First-principles data

* NbRu3(100) slab (I4/mmm), 5.8 Å film: HSE06 (remark: doubtful: it includes the strain energy of another functional's geometry) surface energy per unit area 3.06 J m-2
* AgLa2Si2(010) slab (C2/m), 8.9 Å film: PBEsol surface energy per unit area 1.31 J m-2